DFT results

We ran DFT-PBEsol on Sc2GeSiO7 (Cm) (+0.8% biaxial strain in the (001) plane) (remark: doubtful) and found that its hole mass (harmonic mean over directions) is 2.898 m_e.